compound	space group	system	method	remark	result
Ho2Ir2Si	C2/c	-	DFT-r2SCAN	-	ρ 12.73 g/cm3; decomposition energy ΔEd (compound minus competing phases) 30 meV/atom; electronic DOS g(EF) 0.63 per eV per atom
Ba-Pd-Zn compound Ba₂PdZn	Amm2	-	r2SCAN+rVV10	-	V/N 32.8 A^3/atom
Y-Zn-Sn compound YZnSn	P6₃/mmc	(0001) face	r2SCAN+rVV10	-	surface energy 1.45 J m⁻²
hexagonal pentatitanium trisilicide	-	(112̄2) face	DFT-r2SCAN	-	surface energy 2.17 J m⁻²
Ga2Ge2O7	C2/c	-	DFT-r2SCAN	-	formation energy per atom -1.91 eV/atom
calcium gallium silicide (Ca₂GaSi₃)	Imm2	-	anisotropic Eliashberg theory in r2SCAN	-	Tc (anisotropic Eliashberg, r2SCAN, any SOC correction included) 2.2 K
gamma-silicon nitride	-	-	DFT-r2SCAN	-	calculated Kane energy EP of the lowest direct interband transition 0.01 eV
trirutile-type nickel tantalate	-	-	DFT-r2SCAN	-	formation energy per atom -2.69 eV/atom
indium sulfide (In₄S₃)	Pnnm	-	derived from AMSET without the carriers' screening of phonons (r2SCAN's bands fitted to HSE06's, with spin-orbit coupling), and from the phonons' Boltzmann equation (r2SCAN+rVV10)	-	maximum p-type thermoelectric figure of merit at 600 K (κL scaled from 300 K) 0.51
β-gallium(III) oxide	C2/m	-	AMSET without the carriers' screening of phonons (r2SCAN's bands fitted to HSE06's, with spin-orbit coupling)	-	AMSET-calculated electron mobility μe at 900 K 18 cm2/V·s; n-type PF_max at 900 K calculated with AMSET 2.5 μW/(cm K²); n-type Seebeck coefficient S (10¹⁹ cm⁻³, 900 K, AMSET) -257 uV/K; ZT at optimal n-type doping (T = 900 K, assumed κL) 0.18; AMSET electron mobility along the second-best axis at 900 K 18 cm2/V·s; Fröhlich scattering rate for electrons in the pristine material at 900 K 327.2 per ps
rubidium gold sulfide (RbAuS₃)	C2/c	-	DFT-HSE06	-	calculated electronic band gap 2.77 eV
zinc vanadium oxide (Zn₂VO₄)	Imma	-	r2SCAN+U	-	phonon mean free path at 50% cumulative lattice thermal conductivity at 300 K (BTE, r2SCAN+U) 52.4 nm; Γ_4ph/Γ_total of heat-carrying phonons at 300 K (r2SCAN+U, BTE) 8.3 %
calcium magnesium fluoride (CaMg₂F₆)	P4₂/mnm	-	DFT-r2SCAN	-	ρ 3.02 g/cm3; decomposition energy ΔEd (compound minus competing phases) 50 meV/atom; atomisation energy per atom 5.12 eV/atom
yttrium cadmium germanide (Y₂CdGe₂)	P4/mbm	-	DFT-r2SCAN	-	V/N 22.4 A^3/atom
Ba-Pt-Ag compound Ba₆PtAg	P3̄1c	(101̄0) face	DFT-r2SCAN	-	surface energy 0.34 J m⁻²
pyrochlore samarium stannate	-	-	DD-r2SCANH	4f levels left out	calculated electronic band gap 5.62 eV